## scheelite-type yttrium vanadate, (001) surface, 2 O termination above YV, from the bulk band edges
HSE06 results
electron affinity (EA): 3.92 eV

## Pd5ZnSe [P4/mmm], (100) surface, ending in half a plane of Pd2Zn over Pd3Se
r²SCAN results
γ_surf: 1.24 J/m^2

## Ca2GeSiN4 [I-4], vacant N site (Va(N))
HSE06 results
trap level E_t − E_v (0/−1): 3.28 eV
trap depth E_c − E_t (0/−1): 1.72 eV

## calcium aluminum silicon nitride [P21], (100) surface, AlN termination above Ca
r²SCAN results
N surface-atom displacement along the outward normal, referenced to the slab center: 0.00 angstrom
Al surface-atom displacement along the outward normal, referenced to the slab center: -0.31 angstrom

## baddeleyite (zirconium(IV) oxide), complex formed by a C-for-O substitution and a Ge-for-Zr substitution (C(O)–Ge(Zr))
HSE06 results
remark: some electrons of C_O–Ge_Zr(-4) may be the host's own; shallow levels aren't counted
lower limit of the stable charge-state range: -4 e

## RbPaF6 [Cmme]
HSE06 results
calculated band gap energy E_g of the free-standing monolayer: 6.49 eV

## zirconium thallium carbide MAX phase, (0001) surface, Zr termination above C
r²SCAN results
WF: 4.53 eV

## CuAu-I-type MnIr, dilute Y impurity
r²SCAN results
remark: it replaces Mn
ΔH_sol at saturation: 2.40 eV
volume change ΔV: 14.1 Å³ per solute atom

## BaNiCuAs2 [I-4m2], (001) surface, a half layer of Ba termination above As
r²SCAN results
γ_surf: 0.72 J/m^2

## LiNbO3-type zinc metagermanate, Zn-on-Ge antisite defect (Zn(Ge))
r2SCAN with HSE06 band edges results
remark: further charges may be stable
number of unpaired spins in charge state -1: 1
number of unpaired spins in charge state -2: 0.00

## Ba2BiInSe5 [Cmc21], Mg-for-In substitution (Mg(In)), growth conditions giving the lowest defect formation energy
r2SCAN+rVV10 with HSE06 band edges results
remark: further charges may be stable
defect formation energy at the valence band maximum (q = +1): 0.39 eV
defect formation energy at the valence band maximum (q = -1): 0.88 eV

## Ba2SrWO6 [I4/m], (100) surface, O termination above O and Ba2SrWO2, from the bulk band edges
HSE06 results
electron affinity (EA): 2.18 eV

## Cu4SiP8 [I41/a], P vacancy, site 16f at 0.15 0.48 0.1, in the growth that favours it most
r2SCAN with HSE06 band edges results
remark: further charges may be stable
defect formation energy at the valence band maximum (q = 0): 2.54 eV
defect formation energy at the valence band maximum (q = -1): 2.85 eV
defect formation energy at the valence band maximum (q = -2): 4.20 eV
defect formation energy at the valence band maximum (q = -3): 5.90 eV

## copper(I) dicyanamide [Cmcm], Zn-for-Cu substitution (Zn(Cu))
HSE06 results
trap level E_t − E_v (+1/0): 2.66 eV
trap depth E_c − E_t (+1/0): 0.74 eV
trap level E_t − E_v (0/−1): 3.01 eV
trap depth E_c − E_t (0/−1): 0.40 eV

## Bi2TiO5 [Pnma], (001) surface, Bi termination above O and O, from the bulk band edges
HSE06 results
IP: 5.44 eV

## dysprosium orthoniobate [I41/a], self-localized electron
r²SCAN results
E_trap: 0.70 eV
trap level below the conduction band edge: 1.63 eV
strain energy of the distorted lattice: 0.93 eV
migration barrier: 0.27 eV